DFT results

compound  symmetry  method  computed band gap Eg [eV]
BiO₁₆ScSn₆  C2/m, monoclinic  HSE06  1.6
CuAlP2Se6  R3  HSE06  2.3